D022 NbAl3, cadmium substitutional on aluminum (CdAl) (site 2 of 2), 1 in 27 by rMS-RPBEl (remark: doubtful: it includes the strain energy of another functional's geometry) => substitutional energy 1.1 eV
Y-Cu compound YCu4 in Fmmm, zirconium substitutional on yttrium (ZrY), 1 in 6 by r2SCAN+SOC (remark: doubtful: it includes the strain energy of another functional's geometry) => substitutional energy 0.3 eV
platinum boride (PtB) in R-3m, copper substitutional on platinum (CuPt), 1 in 14 by HSE => substitutional energy 1.3 eV
ordered HfSe1.75Te0.25 in P3m1, arsenic substitutional on selenium (AsSe) (site 6 of 7), 1 in 21 by rVV10 => substitutional energy 1.9 eV
indium selenide (In3Se4), lead substitutional on indium (PbIn) (6-fold site) in a sheet, 1 in 12 by HSE => substitutional energy 0.2 eV
platinum gallium arsenide (Pt5GaAs) in P4/mmm, germanium substitutional on arsenic (GeAs), 1 in 4 by r²SCAN => substitutional energy -0.5 eV
monoclinic InVO4 in C2/m, niobium substitutional on indium (Nb_In) (site 2 of 2), 1 in 4 by vdW-DF2 (remark: doubtful: it includes the strain energy of another functional's geometry) => substitutional energy -2.9 eV
CrB-type MnB, zirconium substitutional on manganese (ZrMn), 1 in 12 by SevenNet-0 (machine-learned potential) => substitutional energy -0.1 eV
AgIn3P2Te2 in P-4m2, silicon substitutional on phosphorus (SiP), 1 in 8 by mBEEF => substitutional energy 1.3 eV
antiferrodistortive SrTiO3, germanium substitutional on titanium (GeTi), 1 in 8 by GGA-PBEsol => substitutional energy 4.4 eV
thortveitite-type In2Ge2O7, tungsten substitutional on indium (WIn), 1 in 6 by r2SCAN+rVV10 => substitutional energy 2.1 eV
lithium niobium oxide (LiNbO2) in R3m, tantalum substitutional on niobium (TaNb), 1 in 13 by HSE (remark: doubtful: it includes the strain energy of another functional's geometry) => substitutional energy 0.0 eV
Fe6GaAl in P4/mmm, Ge substituting for Al, 1 in 4 by GGA-PBEsol => substitutional energy 0.1 eV
titanium tantalum aluminum carbide (Ti4TaAl2C3) in R3m, sulfur substitutional on carbon (SC) (site 3 of 3), 1 in 12 by PET-MAD-S 1.6 (machine-learned potential) => substitutional energy 0.0 eV
2H-ScCuO2 in P6_3/mmc, lanthanum substitutional on scandium (LaSc), 1 in 8 by PET-OMAD-S (machine-learned potential) => substitutional energy 3.2 eV
hP12-WB2 in P6_3/mmc, gold substitutional on tungsten (AuW), 1 in 16 by N12 (remark: doubtful: it includes the strain energy of another functional's geometry) => substitutional energy 3.9 eV
ordered TaW0.5Mo0.5C2 in P3m1, niobium substitutional on tantalum (NbTa) (site 1 of 2), 1 in 8 by HSE => substitutional energy 0.1 eV
cubic BaFeO3 in Pm-3m, tin substitutional on iron (SnFe), 1 in 8 by WC (remark: doubtful: it includes the strain energy of another functional's geometry) => substitutional energy -0.2 eV
TaV2W3 in P4/mmm, Nb substituting for W (next to 8 V and 6 W), 1 in 12 by r2SCAN-L (remark: doubtful: it includes the strain energy of another functional's geometry) => substitutional energy 0.2 eV
Co4Al13 in Pnnm, Si substituting for Al (site 8 of 15), 1 in 78 by r²SCAN => substitutional energy 0.6 eV
HfGeSe in P4/nmm, bromine substitutional on selenium (BrSe), 1 in 16 by GGA-PBEsol (remark: doubtful) => substitutional energy 1.0 eV
ScZrN in P3m1, O substituting for N, 1 in 9 by r2SCAN+D3(BJ)-ATM => substitutional energy -1.9 eV
ZnGa2S4 in P-42m, As substituting for S, 1 in 16 by HSE => substitutional energy 2.0 eV
Mg2InSbN4 in Pmn2_1, germanium substitutional on antimony (GeSb), 1 in 4 by MS1 (remark: doubtful: it includes the strain energy of another functional's geometry) => substitutional energy 0.5 eV
tantalum tungsten rhenium sulfide (TaWReS6), arsenic substitutional on sulfur (AsS) (next to 1 Re and 2 W) in a sheet, 1 in 30 by GGA-PBEsol => substitutional energy 2.0 eV
Ni-Au-In compound Ni2Au2In in C2/c, lead substitutional on indium (PbIn), 1 in 6 by vdW-DF2 (remark: doubtful: it includes the strain energy of another functional's geometry) => substitutional energy 0.8 eV
davemaoite (CaSiO3) in Pm-3m, ruthenium substitutional on silicon (RuSi), 1 in 7 by HSE (remark: doubtful: it includes the strain energy of another functional's geometry) => substitutional energy 6.1 eV
KMo2O2Cl7 in C2/c, Se substituting for Cl (site 4 of 4), 1 in 14 by HSE => substitutional energy 1.8 eV
niobium arsenide (NbAs2) in C2/m, aluminum substitutional on arsenic (AlAs) (8-fold site), 1 in 24 by GGA-PBEsol (remark: doubtful) => substitutional energy 1.6 eV
rhombohedral BiAlO3 in R3c, gold substitutional on aluminum (AuAl), 1 in 8 by GGA-PBEsol => substitutional energy 10.0 eV
CsCl-type RuSi in Pm-3m, Re substituting for Si, 1 in 16 by r2SCAN+D3(BJ)-ATM => substitutional energy 3.6 eV
Cd6HgSeTe6 in R3m, bromine substitutional on tellurium (BrTe) (site 4 of 6), 1 in 18 by r2SCAN+D4 => substitutional energy 0.1 eV